Computed values

r2SCAN gives HfSiP in P4/nmm, No. 129 an average interband ε₂ between 800 and 2500 nm of 16.
r2SCAN predicts that Co4YSi6 in I-42m, No. 121 has an average interband ε₂ between 800 and 2500 nm of 14.